First-principles data

We ran DD-PBE0 on HSE06 geometries on an oxygen vacancy defect adjacent to titanium substituting for hafnium in baddeleyite-type hafnium oxide (charge 0, spin 1, on the O site with 3 Hf at a mean 2.08 Å, about C1 symmetry) and found that its total hafnium spin population is 0.36 electrons, its total oxygen spin population is 0.36 electrons and its total titanium spin population is 1.28 electrons.